methylated amorphous SiO₂ with 2.8 × 10¹⁴ Si-CH₃/cm² and 1.4 × 10¹⁴ OH/cm² (SiOCH model), reaction O-H* + Ru(acac)2(CO)2 → O-Ru(acac)(CO)2* + Hacac (Ru(acac)2(CO)2 = bis(acetylacetonato)dicarbonylruthenium) at a full inhibitor layer of (dimethylamino)trimethylsilane (bound by SiMe3(NMe2) + H* → SiC3H9* + C2H7N; 0.7 per nm²), 1.45 nm² cell, gas at 10 Pa | transition-state theory on rev-vdW-DF2//r2SCAN+rVV10 (remark: not checked against measurements; one patch of a glass that a learned potential made; the slab may have a lower form; with estimated vibrations) | Arrhenius activation energy of desorption of the gaseous product (250 °C): 1.03 eV | log10 of the rate constant of desorption of the gaseous product in s⁻¹ (250 °C): 8.9
amorphous Si3N4 with 4.3 NH2 and 4.3 NH per nm², reaction N-H* + Ru(EtCp)2 → N-Ru(EtCp)* + EtCpH (Ru(EtCp)2 = bis(ethylcyclopentadienyl)ruthenium) at a full inhibitor layer of HCOOH (bound by HCOOH + NH2* → CHO2* + NH3; 4.3 per nm²), less one molecule per cell,, 1.16 nm² cell, gas at 10 Pa | transition-state theory on optB88-vdW//r2SCAN+rVV10 (remark: not checked against measurements; its edge-sharing tetrahedra may be unusually reactive; one patch of a glass that a learned potential made; the separated products may be too high; the slab has a lower form; with estimated vibrations) | Arrhenius activation energy of desorption of the gaseous product (250 °C): 1.36 eV | log10 of the rate constant of desorption of the gaseous product in s⁻¹ (250 °C): 5.3
amorphous HfO2 with 6.7 OH per nm², reaction O-H* + Hf(OtBu)4 → O-Hf(OtBu)3* + tBuOH (Hf(OtBu)4 = tetrakis(tert-butoxo)hafnium) at a full inhibitor layer of butylphosphonic acid (bound by BuPO3H2 + OH* → PC4H10O3* + H2O; 3.3 per nm²), less one molecule per cell,, 1.19 nm² cell, gas at 10 Pa | transition-state theory on HSE06-D3(BJ)//r2SCAN+rVV10 (remark: not checked against measurements; a surface atom is drawn up, over an unknown barrier; one patch of a glass that a learned potential made; the separated products may be too high; with estimated vibrations) | Arrhenius activation energy of desorption of the gaseous product (250 °C): 0.83 eV | log10 of the rate constant of desorption of the gaseous product in s⁻¹ (250 °C): 11.1
amorphous Ta2O5 with 4.7 OH per nm², reaction O-H* + HfCp(NMe2)3 → O-Hf(C5H5)(NMe2)2* + HNMe2 (HfCp(NMe2)3 = (cyclopentadienyl)tris(dimethylamido)hafnium), 1.27 nm² cell, gas at 10 Pa | transition-state theory on HSE06-D3(BJ)//r2SCAN+rVV10 (remark: not checked against measurements; an upper limit; one patch of a glass that a learned potential made; the slab has a lower form) | Arrhenius activation energy of desorption of the gaseous product (250 °C): 0.74 eV | log10 of the rate constant of desorption of the gaseous product in s⁻¹ (250 °C): 11.7
OH-terminated wz-CoO(0001), 5.7 bridge-bonded OH per nm², a model for cobalt's native oxide, reaction C5H7O2* + H2 → Hacac + H* at a full inhibitor layer of acetylacetone (enol) (bound by Hacac + OH* → C5H7O2* + H2O; 2.8 per nm²), 1.40 nm² cell, gas at 10 Pa | transition-state theory on r2SCAN+rVV10 (remark: this method missed its lab check on layers' densities and losses) | Arrhenius activation energy of desorption of the gaseous product (250 °C): 0.73 eV | log10 of the prefactor of desorption of the gaseous product in s⁻¹ (250 °C): 18.1 | log10 of the rate constant of desorption of the gaseous product in s⁻¹ (250 °C): 11.1
amorphous Al2O3 with 7.2 OH per nm², reaction O-H* + MoOCl4 → O-MoOCl3* + HCl at a full inhibitor layer of acetylacetone (enol) (bound by Hacac + OH* → C5H7O2* + H2O; 3.6 per nm²), less one molecule per cell,, 1.11 nm² cell, gas at 10 Pa | transition-state theory on HSE06-D3(BJ)//r2SCAN+rVV10 (remark: not checked against measurements; one patch of a glass that a learned potential made; the slab has a lower form; with estimated vibrations) | Arrhenius activation energy of desorption of the gaseous product (400 °C): 0.15 eV | log10 of the rate constant of desorption of the gaseous product in s⁻¹ (400 °C): 13.1
amorphous TiO₂ with 4.1 OH per 100 Å² of surface, reaction C4H12NOSi* + H2O → C4H13NOSi + OH* at a full inhibitor layer of bis(dimethylamino)dimethylsilane (bound by SiMe2(NMe2)2 + H* → SiC4H12N* + C2H7N; 2.0 per nm²), 1.46 nm² cell, gas at 10 Pa | transition-state theory on r2SCAN+rVV10 (remark: this method missed its lab check on layers' densities and losses; one patch of a glass that a learned potential made) | Arrhenius activation energy of desorption of the gaseous product (250 °C): 1.51 eV | log10 of the prefactor of desorption of the gaseous product in s⁻¹ (250 °C): 20.5 | log10 of the rate constant of desorption of the gaseous product in s⁻¹ (250 °C): 6.0
clean (100) surface of TiN, reaction [CH3O]* + Ru(tmm)(CO)3 → [CH3O]Ru(tmm)(CO)2* + CO (Ru(tmm)(CO)3 = tricarbonyl(trimethylenemethane)ruthenium) at a full inhibitor layer of trimethoxy(propyl)silane (bound by Si(nPr)(OMe)3 → SiC5H13O2* + CH3O*; 1.7 per nm²), less one molecule per cell,, 1.78 nm² cell, gas at 10 Pa | transition-state theory on rev-vdW-DF2//r2SCAN+rVV10 (remark: not checked against measurements; with estimated vibrations) | Arrhenius activation energy of desorption of the gaseous product (250 °C): 0.30 eV | log10 of the rate constant of desorption of the gaseous product in s⁻¹ (250 °C): 12.9
hydroxylated monoclinic ZrO₂ (1̄11) surface with a bridging OH density of 4.5 nm⁻², reaction O-H* + HfCp(OMe)3 → O-Hf(OMe)3* + CpH (HfCp(OMe)3 = (cyclopentadienyl)trimethoxohafnium), 1.33 nm² cell, gas at 10 Pa | transition-state theory on ωB97M-V//r2SCAN+rVV10 (remark: not checked against measurements) | Arrhenius activation energy of desorption of the gaseous product (250 °C): 0.62 eV | log10 of the rate constant of desorption of the gaseous product in s⁻¹ (250 °C): 9.9